Simulation summary

According to LDA, a bismuth substitutional on tin (Bi_Sn) in GaSnF5 (space group C2/c, No. 15) (1 in 4) has a net μ_spin per cell of 1 μB and a max. atomic spin moment ms of 0.335 μB.
At the r2SCAN level, a neutral bromine vacancy defect (v_Br) in CdK4Br6 (space group R-3c, No. 167) (44-atom cell) shows a net μ_spin per cell of 1 μB and a max. atomic spin moment ms of 0.322 μB.
According to BLYP, an yttrium substitutional on barium (Y_Ba) (site 1 of 3) in Ta4Ba5O15 (space group P-3m1, No. 164) (1 in 5) (remark: doubtful) has a net μ_spin per cell of 0.220 μB and a max. atomic spin moment ms of 0.073 μB.
According to PBEsol, a molybdenum substitutional on magnesium (Mo_Mg) in MgCN2 (space group R-3m, No. 166) (1 in 13) has a net μ_spin per cell of 2 μB and a max. atomic spin moment ms of 1.304 μB.
According to r2SCAN, a rhodium substitutional on strontium (Rh_Sr) (10-fold site) in V2Sr3O8 (space group R-3m, No. 166) (1 in 6) has a net μ_spin per cell of 3 μB.
At the PBEsol+SOC level, Cu substituting for In (site 1 of 2) in monoclinic InVO4 (space group C2/m) (1 in 4) shows a net μ_spin per cell of 1.996 μB, a max. atomic spin moment ms of 0.850 μB and a maximum absolute m_orb over all atomic sites of 0.090 μB.
According to r2SCAN, a manganese substitutional on iridium (Mn_Ir) (site 1 of 2) in CoIr2Ru (space group I-4m2, No. 119) (1 in 16) (remark: doubtful) has a net μ_spin per cell of 20.6 μB.
At the GAM level, substitutional calcium (Ca_Co) in Co (space group Fm-3m, No. 225) (1 in 27) (remark: doubtful) shows a net μ_spin per cell of 45.69 μB.
At the MGGAC level, Cr substituting for Se (site 2 of 2) in γ-InSe (space group R3m) (1 in 14) shows a net μ_spin per cell of 4 μB and a max. atomic spin moment ms of 4.101 μB.
According to HSE06, a neutral magnesium vacancy defect (v_Mg) (site 1 of 3) in NiCrMg6O8 (space group P4/mmm, No. 123) (32-atom cell) has a net μ_spin per cell of 10 μB and a max. atomic spin moment ms of 2.642 μB.
According to r2SCAN+D3(BJ)-ATM, neutral hydrogen at an interstitial site (H_i) in ZnCdMgS3 (space group Cm, No. 8) (36-atom cell) has a net μ_spin per cell of 1 μB and a max. atomic spin moment ms of 0.164 μB.
According to r2SCAN+rVV10, a lead substitutional on tungsten (Pb_W) in 2H-WTe2 (1 in 8) (remark: doubtful: the moment doesn't fit the electron count, so bands are partly filled on this k-mesh) has a net μ_spin per cell of 1.5 μB and a max. atomic spin moment ms of 0.396 μB.
At the PBEsol+SOC level, Ta substituting for Zn in ZnTe (space group P6422) (1 in 12) (remark: doubtful: the moment doesn't fit the electron count, so bands are partly filled on this k-mesh) shows a net μ_spin per cell of 2.552 μB, a max. atomic spin moment ms of 1.344 μB and a maximum absolute m_orb over all atomic sites of 0.170 μB.
According to MS0, an iridium substitutional on titanium (Ir_Ti) in cubic TiSrO3 (1 in 8) has a net μ_spin per cell of 1 μB and a max. atomic spin moment ms of 0.628 μB.
According to r2SCAN, a barium substitutional on potassium (Ba_K) in ThK2F6 (space group P-62m, No. 189) (1 in 12) has a net μ_spin per cell of 1 μB and a max. atomic spin moment ms of 0.102 μB.
At the r2SCAN level, a carbon substitutional on boron (C_B) in chalcopyrite CuBS2 (1 in 10) shows a net μ_spin per cell of 1 μB and a max. atomic spin moment ms of 0.204 μB.
At the BEEF-vdW level, a neutral strontium vacancy defect (v_Sr) (site 2 of 2) in AuSr4N2I (space group R-3m, No. 166) (32-atom cell) shows a net μ_spin per cell of 1.992 μB and a max. atomic spin moment ms of 0.422 μB.
At the PBEsol level, a neutral rubidium vacancy defect (v_Rb) in Rb2SeCl6 (space group Fm-3m, No. 225) (36-atom cell) shows a net μ_spin per cell of 0.999 μB and a max. atomic spin moment ms of 0.034 μB.
According to MVS, a carbon substitutional on nitrogen (C_N) (site 2 of 3) in Al2B4N5P (space group P1, No. 1) (1 in 15) has a net μ_spin per cell of 0.999 μB and a max. atomic spin moment ms of 0.118 μB.
At the rVV10 level, a phosphorus substitutional on selenium (P_Se) in W2SeTe3 (space group P-3m1, No. 164) (1 in 8) (remark: doubtful: the moment doesn't fit the electron count, so bands are partly filled on this k-mesh) shows a net μ_spin per cell of 0.556 μB and a max. atomic spin moment ms of 0.099 μB.
According to BEEF-vdW, a scandium substitutional on barium (Sc_Ba) in 2H-NiBaO3 (1 in 6) has a net μ_spin per cell of 0.999 μB and a max. atomic spin moment ms of 0.703 μB.
According to r2SCAN, a neutral oxygen vacancy defect (v_O) (site 2 of 4) in NiLiSO4F (space group P-1, No. 2) (32-atom cell) has a net μ_spin per cell of 0.000 μB and a max. atomic spin moment ms of 1.729 μB.
According to PBEsol, neutral carbon on the nitrogen site (C_N) in NiPtC6N6 (space group Fm-3m, No. 225) (28-atom cell) has a net μ_spin per cell of 3 μB and a max. atomic spin moment ms of 1.550 μB.
At the PBEsol level, a tellurium substitutional on bismuth (Te_Bi) in BiAuKRb (space group Ama2, No. 40) (1 in 8) (remark: doubtful) shows a net μ_spin per cell of 0.200 μB and a max. atomic spin moment ms of 0.013 μB.
According to r2SCAN+D3(BJ)-ATM, a tellurium substitutional on iodine (Te_I) (next to 1 Ca and 2 Sr) in CaSrI4 (space group P2/m, No. 10) (1 in 16) has a net μ_spin per cell of 1 μB and a max. atomic spin moment ms of 0.614 μB.
According to PBEsol, an antimony substitutional on selenium (Sb_Se) in Be2SeTe (space group P-4m2, No. 115) (1 in 16) (remark: doubtful: the moment doesn't fit the electron count, so bands are partly filled on this k-mesh) has a net μ_spin per cell of 0.677 μB and a max. atomic spin moment ms of 0.092 μB.
At the LDA level, a neutral nitrogen vacancy defect (v_N) (next to 4 Ga) in GaInN2 (space group P-4m2, No. 115) (32-atom cell) (remark: doubtful) shows a net μ_spin per cell of 0.005 μB and a max. atomic spin moment ms of 0.000 μB.
At the v2-sregTM level, an antimony substitutional on magnesium (Sb_Mg) in orthorhombic MgSiN2 (space group Pna2_1, No. 33) (1 in 8) shows a net μ_spin per cell of 1.002 μB and a max. atomic spin moment ms of 0.293 μB.
At the PBEsol level, a niobium substitutional on silver (Nb_Ag) in chalcopyrite InAgS2 (1 in 8) (remark: doubtful: the moment doesn't fit the electron count, so bands are partly filled on this k-mesh) shows a net μ_spin per cell of 0.815 μB and a max. atomic spin moment ms of 0.456 μB.
At the PBEsol level, a neutral silver vacancy defect (v_Ag) in TiCrAgS4 (space group I2_12_12_1, No. 24) (28-atom cell) (remark: doubtful: the moment doesn't fit the electron count, so bands are partly filled on this k-mesh) shows a net μ_spin per cell of 11.11 μB and a max. atomic spin moment ms of 2.600 μB.
According to r2SCAN+D3(BJ), a vanadium substitutional on germanium in GeO2 (space group I4/m, No. 87) (12.5% V) has a net μ_spin per cell of 1 μB and a max. atomic spin moment ms of 0.841 μB.
At the r2SCAN+rVV10 level, a cobalt substitutional on indium (Co_In) in CuAu-ordered InCuS2 (space group P-4m2, No. 115) (1 in 8) (remark: doubtful: the moment doesn't fit the electron count, so bands are partly filled on this k-mesh) shows a net μ_spin per cell of 2.889 μB and a max. atomic spin moment ms of 2.294 μB.